| Compound | Symmetry | System | Functional | Static permittivity, as AMSET was given it | Polar phonon's effective energy [meV] |
|---|---|---|---|---|---|
| HgAs₄ | #19 | temperature: 600, bands: hse06, carriers: electrons, doping: 19 | phonons at Γ and the response to a field (r²SCAN) | 18.5 | 7 |
| RbGaP₂ | #4 | temperature: 900, bands: hse06, carriers: holes, doping: 19 | phonons at Γ and the response to a field (r²SCAN) | 8.9 | 19 |
| chalcopyrite MgSnSb₂ | - | temperature: 900, bands: hse06, carriers: electrons, doping: 19 | phonons at Γ and the response to a field (r²SCAN) | 13.8 | 24 |
| Th3P4-type Th₃As₄ | - | temperature: 600, bands: hse06, carriers: holes, doping: 19 | phonons at Γ and the response to a field (r²SCAN) | 34.0 | 24 |